Computed values

formula  symmetry  functional  result
tetragonal CaRbBr<sub>2</sub>F  No. 123  r2SCAN+rVV10  energy separation between the two highest valence bands 0.10 eV
tetragonal PtMg<sub>2</sub>LaSi  No. 107  r2SCAN  calculated band gap with SOC 0.00 eV
tetragonal AlCuAg<sub>2</sub>  No. 99  r2SCAN  electric field gradient V<sub>zz</sub> at Cu 0.46 ×10²¹ V/m²; asymmetry parameter of the electric field gradient at Cu 0.00; abs(C<sub>Q</sub>) for Cu 2.45 MHz; highest NQR transition frequency for Cu 1.22 MHz; electric field gradient V<sub>zz</sub> at Al 0.20 ×10²¹ V/m²; asymmetry parameter of the electric field gradient at Al 0.00
rhombohedral PaCsI<sub>6</sub>  No. 166  r2SCAN+rVV10  cesium 5p occupation number per atom 6.0; Cs 5p-band center vs. VBM (occupied states) -8.00 eV; protactinium 6d occupation number per atom 2.8; protactinium 5f occupation number per atom 1.7; Pa 5f-band center vs. VBM (occupied states) -1.28 eV; iodine 5p occupation number per atom 5.2
monoclinic C<sub>9</sub>H<sub>11</sub>NO<sub>5</sub>  No. 4  r2SCAN+rVV10  m<sub>e</sub>* at 13° from c 7.4 m_0; m<sub>e</sub>*[010] 8.4 m_0; m<sub>e</sub>* at 13° from the (100) plane normal 24 m_0
orthorhombic CdK<sub>2</sub>Te<sub>2</sub>  No. 72  r2SCAN+rVV10  ΔE<sub>f</sub> -1.02 eV per atom
tetradymite (Bi<sub>14</sub>Te<sub>13</sub>S<sub>8</sub>)  No. 148  r2SCAN+rVV10  mean Bader basin volume V<sub>Bader</sub> of Bi 25.2 Å^3; mean Bader basin volume V<sub>Bader</sub> of Te 40.8 Å^3; mean Bader basin volume V<sub>Bader</sub> of S 28.7 Å^3
monoclinic VCrLaCaO<sub>6</sub>  No. 7  HSE06  maximum magnitude of the atomic-sphere moment μ(Cr) 2.37 μ_B; maximum magnitude of the atomic-sphere moment μ(V) 0.78 μ_B
monoclinic InTeF  No. 11  r2SCAN  E<sub>g</sub> (r2SCAN, no SOC) 1.26 eV
monoclinic Ag<sub>2</sub>NaICl<sub>8</sub>  No. 10  r2SCAN+rVV10  mean Bader basin volume V<sub>Bader</sub> of Na 10.1 Å^3; mean Bader basin volume V<sub>Bader</sub> of Ag 17.6 Å^3; mean Bader basin volume V<sub>Bader</sub> of I 26.6 Å^3; mean Bader basin volume V<sub>Bader</sub> of Cl 30.6 Å^3
HfNbAu6  C2/m  r2SCAN  mean Bader charge on hafnium atoms 1.94 e; mean Bader charge on niobium atoms 1.52 e; mean Bader charge on gold atoms -0.58 e
triclinic Sn<sub>2</sub>CrLa<sub>6</sub>S<sub>14</sub>  No. 1  r2SCAN  Pugh ratio (K/G) 2.10; longitudinal sound velocity v<sub>L</sub> 4.53 km s⁻¹; transverse wave speed c<sub>T</sub> 2.44 km s⁻¹; v<sub>m</sub> 2.73 km s⁻¹; Debye temperature 280 K; minimum lattice contribution to the thermal conductivity 0.62 W m-1 K-1
rhombohedral CaBiTiP<sub>3</sub>O<sub>12</sub>  No. 161  r2SCAN  bismuth 6s occupation number per atom 1.8; Bi 6s-band center vs. VBM (occupied states) -7.56 eV; bismuth 6p occupation number per atom 1.2; Bi 6p-band center vs. VBM (occupied states) -5.12 eV; titanium 3d occupation number per atom 1.9; Ti 3d-band center vs. VBM (occupied states) -4.62 eV
tetragonal Cu<sub>2</sub>TiHfGe<sub>4</sub>  No. 99  r2SCAN  optical dielectric constant (real part, 633 nm) 3.7; optical dielectric constant (imaginary part, 633 nm) 24
rhombohedral Ti<sub>4</sub>BaSe<sub>8</sub>  No. 166  r2SCAN+rVV10  bulk modulus B 36 GPa
tetragonal C<sub>4</sub>H<sub>20</sub>FO<sub>4</sub>P  No. 88  r2SCAN+rVV10  elastic stiffness C11 26.2 GPa; elastic stiffness C12 15.8 GPa; elastic stiffness C13 14.5 GPa; elastic stiffness C33 28.3 GPa; elastic stiffness C44 7.7 GPa; elastic stiffness C66 9.5 GPa